{"compound": "In4HfO8", "space_group": "C2/m", "method": "SG4", "calculated direct gap Eg,dir [eV]": 1.610}
{"compound": "Rb4SnGe3Sb2Bi2", "space_group": "Cm", "method": "GGA-PBEsol", "vt (polycrystal) [km s⁻¹]": 1.645, "elastic Debye temperature θD [K]": 165.8}
{"compound": "ZrTiGeSi3", "space_group": "C2", "method": "GGA-PBEsol", "atomic volume [A^3/atom]": 15}
{"compound": "ordered Sc0.6Al0.4N", "space_group": "R-3m", "system": "biaxial ε∥ = +2%, (0001) plane", "method": "r2SCAN meta-GGA", "atomic volume [A^3/atom]": 10}
{"compound": "CaTiN2", "space_group": "Pmmn", "method": "r2SCAN meta-GGA", "remark": "without LO-TO splitting", "ω_max(Γ) [1/cm]": 846}
{"compound": "Cd3TiRh4", "space_group": "P4/mmm", "method": "PET-OMat-S (machine-learned potential)", "atomic volume [A^3/atom]": 16}
{"compound": "CaPdBi2O6", "space_group": "R3", "system": "at the lattice parameters of SrPdBi2O6", "method": "GGA-PBEsol", "remark": "doubtful", "average ε∞": 7.527, "n∞ (orientational average)": 2.744}
{"compound": "ordered ReS0.5Se1.5", "space_group": "P-3m1", "method": "r²SCAN+rVV10", "near-Fermi-level density of states (DOS, window half-width ≈ 0.4 eV) [states/eV per atom]": 0.624}
{"compound": "NiCu4", "space_group": "I4/m", "system": "at the lattice parameters of TiCu4", "method": "PET-OMat-S (machine-learned potential)", "remark": "without LO-TO splitting", "ω_max(Γ) [1/cm]": 193}
{"compound": "Ba2LaRuO6", "space_group": "R-3", "system": "+1.5% (0001) biaxial strain, out-of-plane dimension fixed", "method": "DFT-LDA", "remark": "not the ground state", "net spin moment [μ_B/atom]": 0.3}
{"compound": "K2AuAs", "space_group": "Cmcm", "method": "r²SCAN+rVV10", "atomic volume [A^3/atom]": 29}
{"compound": "In2GaP3", "space_group": "I-4m2", "system": "8 GPa", "method": "r²SCANh", "calculated direct gap Eg,dir [eV]": 2.208}
{"compound": "V4GaSnC2", "space_group": "P-6m2", "method": "DFT-LDA", "near-Fermi-level density of states (DOS, window half-width ≈ 0.2 eV) [states/eV per atom]": 0.597}
{"compound": "MgAlIn2", "space_group": "I-4m2", "system": "biaxial ε∥ = +3%, (001) plane", "method": "MACE-MPA-0 (machine-learned potential)", "atomic volume [A^3/atom]": 23}
{"compound": "TaMo7", "space_group": "Cmmm", "method": "EAM (force field)", "incompressibility [GPa]": 258}
{"compound": "Cd2SnSiAs4", "space_group": "I-42m", "system": "+3.6% uniaxial strain along [100]", "method": "vdW-DF-cx", "near-Fermi-level density of states (DOS, window half-width ≈ 0.2 eV) [states/eV per atom]": 0.117}
{"compound": "Cs2Li2Cd2Te3Se", "space_group": "C2", "method": "r2SCAN meta-GGA", "atomic volume [A^3/atom]": 33}
{"compound": "Rb2HfCl4Br2", "space_group": "I4/m", "method": "r2SCAN meta-GGA", "atomic volume [A^3/atom]": 31}
{"compound": "Co8B3C", "space_group": "P422", "method": "SevenNet-l3i5 (machine-learned potential)", "E_form [eV per atom]": -0.1}
{"compound": "rock salt VN", "space_group": "Fm-3m", "method": "PBEsol+DMFT", "calculated band-gap energy [eV]": 0.0, "expt.": "band gap 0 eV (NaCl type, a metal, no gap)"}
{"compound": "Zr2Ta2Rh", "space_group": "I4/mmm", "method": "HSE06 hybrid DFT", "remark": "doubtful: it includes the strain energy of another functional's geometry", "E_form [eV per atom]": -0.4}
{"compound": "Ag2GaBSSe3", "space_group": "P1", "system": "+2% (001) biaxial strain, out-of-plane dimension fixed", "method": "MACE-MPA-0 (machine-learned potential)", "strain-induced change in total energy [meV atom⁻¹]": 6.657, "mean biaxial stress (tension positive) [GPa]": 2.328}
{"compound": "Al3PSb2", "space_group": "I-4m2", "system": "1.5 GPa", "method": "GGA-PBEsol", "lowest ω_opt(Γ) (< 0 if imaginary) [1/cm]": 54.75, "κl,avg (300 K) [W m-1 K-1]": 21.35, "lattice contribution to the thermal conductivity normal to the c axis at 300 K [W m-1 K-1]": 23.95, "orientation-averaged phonon thermal conductivity at 300 K for isotopically pure material [W m-1 K-1]": 21.59}
{"compound": "ZnSb2Te", "space_group": "R3m", "method": "HISS+SOC", "calculated band-gap energy [eV]": 0.2}
{"compound": "Fe4Pt5", "space_group": "I4/mmm", "method": "r²SCAN+rVV10", "atomic volume [A^3/atom]": 14}
{"compound": "BeCd3O4", "space_group": "I-42m", "method": "DFT-LDA", "E_form [eV per atom]": -1.6}
{"compound": "TaHfVN3", "space_group": "P-6", "method": "SevenNet-0 (machine-learned potential)", "remark": "without LO-TO splitting", "ω_max(Γ) [1/cm]": 575}
{"compound": "ordered Sc0.5Al0.5N", "space_group": "P2/m", "method": "DFT-LDA", "E_form [eV per atom]": -1.9}
{"compound": "Cu3Ag", "space_group": "P-6m2", "method": "r²SCAN+rVV10", "E_form [eV per atom]": 0.1}
{"compound": "Nb3MoRu2", "space_group": "P4/mmm", "method": "r2SCAN meta-GGA", "atomic volume [A^3/atom]": 16}
{"compound": "α-B", "system": "7.5 GPa", "method": "WC", "calculated direct gap Eg,dir [eV]": 1.659, "expt.": "B (amorphous): smallest direct gap 1.38 eV (film, from spectral dependence of imaginary permittivity, optical constants)"}
{"compound": "CdAl4P4Se", "space_group": "R3m", "method": "HSE06 hybrid DFT", "calculated band-gap energy [eV]": 2.3}